revTPSS predicts that sodium tellurate(VI) (Na2TeO4) (Pbcn, No. 60) has a total magnetic moment per atom of 0.00 μB/atom.
DFT (r2SCAN) predicts that a (110)-oriented surface of Co5Al4Si (P4/mmm, No. 123) has an E_surf of 2.13 J m-2.
r²SCAN+rVV10 gives TlTe2 (Pnnm, No. 58) a mass density of 7.73 g/cm³, an atomisation energy per atom of 2.51 eV atom⁻¹ and a DOS(EF) of 0.322 per eV per atom.
r²SCAN+U gives lithium nickel vanadate (LiNiVO4) (P4122, No. 91) (remark: the magnetic order is undecided) a maximum local moment m_max of 1.67 Bohr magnetons, a net magnetization of 0.34 T and an energy of the lowest non-ferromagnetic order relative to the ferromagnetic state of 0.0 meV per magnetic atom.
DFT (r2SCAN) predicts that Ti5TaC2N4 (Cmmm, No. 65) has a cell volume per atom of 9.9 Å^3/atom.
r²SCAN+rVV10 gives AgCuSnTe3 (P21/m) a bulk modulus B of 41 GPa.
DFT (r2SCAN) gives a (11-21)-oriented surface of ErPt2Al3 (P6/mmm, No. 191) an E_surf of 1.68 J m-2.
hybrid DFT (HSE06) gives Ga2B2O5 (C2/c, No. 15) a cell volume per atom of 13.7 Å^3/atom.
DFT (r2SCAN) gives Li2Sc6Sb3Te6 (C2/m, No. 12) a total magnetic moment per atom of 0.00 μB/atom.
DFT (r2SCAN) gives AgMn4Se8 (F-43m, No. 216) a total magnetic moment per atom of 1.00 μB/atom.
a calculation of effective masses (r²SCAN on HSE06's structure, without spin-orbit coupling) predicts that In4Sn3O12 (P-1, No. 2) has an absolute CBM offset between spin channels of 0.00 eV, a splitting between the lowest and next conduction bands at the conduction band minimum of 2.41 eV, a smallest separation ΔE_min to the next band for near-edge hole states of 0.00 eV, a hole effective mass in the lightest direction of 6.31 m0, a hole effective mass in the heaviest direction of 21.15 m0 and a splitting between the spin-up and spin-down valence band maxima of 0.00 eV.
r²SCAN+rVV10 gives MgGaP12ON21 (P21/m, No. 11) a total magnetic moment per atom of 0.00 μB/atom.
DFT (r2SCAN) gives Th3Pd5-type Er3Si5 a cell volume per atom of 18.9 Å^3/atom.
RPBE predicts that a (001)-oriented surface of SrCaNi (P21/m, No. 11) has a H adsorption energy (RPBE) of -0.46 eV, a CO adsorption energy (RPBE) of -0.65 eV and a ΔE_H* − ΔE_CO* from RPBE of 0.19 eV.
r²SCAN+rVV10 gives a (0001)-oriented surface of Dy3CdO2(BH4)2Br4F (P3, No. 143) (against: GaAs) (remark: 4f levels left out) a semilocal IP of 7.51 eV and an electron affinity (semilocal DFT) of 3.48 eV.
r²SCAN+D4 gives Sc2TiC2Bi2 (R-3m, No. 166) a mass density of 7.33 g/cm³, a signed distance to the hull of all other phases (positive above) of 125 meV/atom and a DOS(EF) of 0.24 per eV per atom.
DFT (r2SCAN) gives scheelite strontium tungsten oxide a G-modulus of 35 GPa and a Young's modulus of 92 GPa.
DFT (r2SCAN) gives BeAl2SiP4 (I-42m, No. 121) an E_f of -0.57 eV atom⁻¹.
DFT (r2SCAN) predicts that BiAlO3 (R-3, No. 148) has a G-modulus of 27 GPa and a Young's modulus of 64 GPa.
DFT (r2SCAN) gives MnCo5Pt4 (C2/m, No. 12) a total magnetic moment per atom of 1.52 μB/atom.
DFT (r2SCAN) gives the (02-21) surface of ScTi2Tc4 (R-3m) a work function φ of 3.59 eV.
r²SCAN+rVV10 gives Ti4Ge7TcF32 (Pm, No. 6) (remark: the magnetic order is undecided) a maximum local moment m_max of 3.38 Bohr magnetons, a net magnetization of 0.09 T and an energy of the lowest non-ferromagnetic order relative to the ferromagnetic state of 0.0 meV per magnetic atom.
DFT (r2SCAN) gives Gd2FeN3 (Immm, No. 71) an E_f of -1.30 eV atom⁻¹.
DFT (r2SCAN) gives a (1-10)-oriented surface of Li4CaMg2Si2N6 (P-1, No. 2) an E_surf of 1.11 J m-2.
DFT (r2SCAN) predicts that InSi18As6 (P1, No. 1) has an elongation ratio of the Wulff shape of 1.07, a flatness of the Wulff polyhedron of 1.13, a Wulff area fraction of the main facet family of 24 %, a mean specific surface energy of the Wulff polyhedron of 0.97 J m-2, a formation energy ΔEf for a 5 nm crystallite of 0.155 eV atom⁻¹ and a sphericity Ψ of the equilibrium particle shape of 0.93.
DFT (r2SCAN) gives WAs (Pnma) an E_f of 0.03 eV atom⁻¹.
G0W0 with spin-orbit coupling gives Zr3AsN3 (C2/m, No. 12) a computed bandgap energy of 0.73 eV.
DFT (r2SCAN) gives Pd13Tl2 (Fmmm) a cell volume per atom of 15.9 Å^3/atom.
r²SCAN+U gives monoclinic cobalt metagermanate a mass density of 5.38 g/cm³ and a signed distance to the hull of all other phases (positive above) of 12 meV/atom.
DFT (r2SCAN) gives NiTi4S8 (F-43m) a bulk modulus B of 81 GPa.
DFT (r2SCAN) predicts that a (010)-oriented surface of ruthenium monosilicide (RuSi) (Pnma, No. 62) has an E_surf of 2.24 J m-2.
DFT-PBEsol gives the (20-27) surface of Mo2Tc2C3 (P63/mmc) a work function φ of 4.47 eV.